Calculated properties

Q: What does HSE06@PBE give for a nanosheet of orthorhombic antimony triselenide (1 layer)?
A: The calculated band gap Eg is 1.28 eV.
As measured, bulk Sb2Se3 (Pnma) has a band gap of 1.2 eV (300 K).

Task: estimate the r2SCAN result for BaSr3PBr5 (#44).
Answer: calculated band gap Eg 2.22 eV

Task: estimate the HISS result for the (101) surface plane of Sc-Cu-Bi compound Sc2Cu2Bi (#127) (10.0 Å film).
Answer: calculated band gap Eg 0.00 eV

Q: What does r²SCAN+rVV10 give for Bi2Sb4S4Te5 (#8)?
A: The calculated band gap Eg is 0.21 eV.

Q: What does HSE06 give for the (100) surface plane of lanthanum iron iridium silicide LaFeIrSi2 (#119) (6.1 Å film)?
A: The calculated band gap Eg is 0.00 eV.

Q: What does HSEsol give for NaLiBe2P2 (P-3m1)?
A: The calculated band gap Eg is 2.19 eV.

Q: What does PBEsol give for a (11-20)-oriented CaZnPH surface (#186) (6.0 Å film)?
A: The calculated band gap Eg is 0.99 eV.

Q: What does r2SCAN give for the Sc-Ag-Zn compound ScAg2Zn (#63)?
A: The calculated band gap Eg is 0.00 eV.

Q: What does HSE06 give for the Mg-Zr-Pd-Ag compound MgZrPdAg (#216)?
A: The calculated band gap Eg is 0.00 eV.

Task: estimate the HSE06 result for the (100) surface plane of barium gold phosphide BaAu2P4 (#70) (4.9 Å film).
Answer: calculated band gap Eg 0.47 eV

Q: What does HISS give for the (010) surface of NbPtSi (Pnma) (3.8 Å film)?
A: The calculated band gap Eg is 0.00 eV.

Q: What does r²SCAN+SOC give for the (100) surface of YZrGe (I4/mmm) (8.2 Å film)?
A: The calculated band gap Eg is 0.00 eV.

Q: What does PBEsol give for the (11-20) surface plane of potassium magnesium cadmium arsenide KMg2Cd2As3 (#166) (4.4 Å film)?
A: The calculated band gap Eg is 1.29 eV.

Q: What does HSE06 give for a (010)-oriented Y6C2N surface (#12) (5.3 Å film)?
A: The calculated band gap Eg is 0.00 eV.

Task: estimate the HSE06 result for the (110) surface of Au4Al3 (I4/mmm) (12.2 Å film).
Answer: calculated band gap Eg 0.00 eV

Q: What does HISS give for the (100) surface plane of zirconium molybdenum silicide ZrMoSi (#62) (10.4 Å film)?
A: The calculated band gap Eg is 0.00 eV.

Q: What does r²SCAN+SOC give for Cu2HfS2Se (C2/m)?
A: The calculated band gap Eg is 1.01 eV.

Task: estimate the HSE06 result for the (010) surface of Sr2ZnAl3 (Cm) (7.0 Å film).
Answer: calculated band gap Eg 0.00 eV

Task: estimate the LDA result for a (11-20)-oriented Ga2AlB2As5 surface (#160) (3.7 Å film).
Answer: calculated band gap Eg 1.44 eV

Q: What does rMS-RPBEl give for the (001) surface of BaAg2HfSe4 (I222) (4.2 Å film)?
A: The calculated band gap Eg is 2.51 eV.

Q: What does WC give for the Sc-Zn-Al compound Sc2ZnAl (#123)?
A: The calculated band gap Eg is 0.00 eV.

Task: estimate the HSE06 result for the niobium germanide Nb3Ge2 (#127).
Answer: calculated band gap Eg 0.00 eV

Task: estimate the r2SCAN result for cadmium orthosilicate (#70).
Answer: calculated band gap Eg 2.18 eV

Q: What does HSEsol give for the Y-Ga-Al compound YGaAl2 (#123)?
A: The calculated band gap Eg is 0.00 eV.